Calculated properties

| formula | system | method | remark | result |
|---|---|---|---|---|
| freestanding (001)-oriented Hf0.5Zr0.5O2 thin film 6 cation layers thick, cut from the ferroelectric orthorhombic Pca2_1 phase | polar direction c, Hf/Zr/Hf/Zr plane sequence, per 26 Å² cell the positive face gains 1 F⁻ and the negative face an equal number of H⁺ | r2SCAN+rVV10 | not checked against measurements | effective coordination number in cation layer 1, counted from the positively polarized surface 5.3; effective coordination number in cation layer 2, counted from the positively polarized surface 6.9; effective coordination number in cation layer 3, counted from the positively polarized surface 6.8; effective coordination number in cation layer 4, counted from the positively polarized surface 6.8; effective coordination number in cation layer 5, counted from the positively polarized surface 6.7; effective coordination number in cation layer 6, counted from the positively polarized surface 5.7 |
| a free-standing (001) film of 6 cation layers cut from anatase (I41/amd) TiO2 | 2×2 cell, with 1 NH3 taken up on each face per 57 Å² cell | r2SCAN+rVV10 | not checked against measurements | mean effective coordination number CN_eff for cation plane 1 from the top surface and its counterpart from the bottom surface 4.2; mean effective coordination number CN_eff for cation plane 2 from the top surface and its counterpart from the bottom surface 5.9; mean effective coordination number CN_eff for cation plane 3 from the top surface and its counterpart from the bottom surface 6.0 |
| free-standing (100) slab of antipolar orthorhombic (Pbca) HfO2 with 6 cation layers | indexed with a = 10.0 Å, b = 5.2 Å, c = 5.0 Å, (1×2) surface cell, unpassivated | r2SCAN+rVV10 | not checked against measurements | mean effective coordination number CN_eff for cation plane 1 from the top surface and its counterpart from the bottom surface 5.05; mean effective coordination number CN_eff for cation plane 2 from the top surface and its counterpart from the bottom surface 6.7; mean effective coordination number CN_eff for cation plane 3 from the top surface and its counterpart from the bottom surface 6.9 |
| isolated ZrO2(111) slab of 5 cation planes built from the cubic P-43m phase | in-plane lattice relaxed, with areas as cut, bare, held to its symmetry | r2SCAN+rVV10 | not checked against measurements; keeps its phase only while its symmetry is held | effective coordination number in cation layer 1, counted from the surface with the higher vacuum level 6.7; effective coordination number in cation layer 2, counted from the surface with the higher vacuum level 7.4; effective coordination number in cation layer 3, counted from the surface with the higher vacuum level 7.4; effective coordination number in cation layer 4, counted from the surface with the higher vacuum level 7.5; effective coordination number in cation layer 5, counted from the surface with the higher vacuum level 6.7 |